First-principles data

O vacancy near the interface between amorphous Al2O3 and bixbyite In2O3(001), Al2O3 on top, depth in a-Al2O3 = 0.1 Å, relative to interface 1 | DFT-HSE06 (remark: one site in one model; one charge is only metastable; a nearby site is lower; a lower state of another sort isn't counted; includes a wider rearrangement of the stack; a lower structure may be missing; this method missed its lab check) | transition level above valence band of bixbyite In2O3 (+2/+1): 2.82 eV | transition level above valence band of bixbyite In2O3 (+2/0): 2.67 eV